Calculated properties

Calculations on the Si(C)–Si(C) center in 4H-silicon carbide (4H host, defect with charge +1 and Cs point-group symmetry) with PBEsol at r²SCAN's lattice yield a mean distance from Si to 4 Si neighbours (for the defect's Si) of 2.188 Å.